Simulation summary

When an Ag2PdCoF6(110) slab [P-1, #2] (6.4 Å thick film) is calculated with PBEsol+DMFT, the max. long-lived d moment (PM state) is 2.852 μ_B and the max. instantaneous d moment is 2.876 μ_B.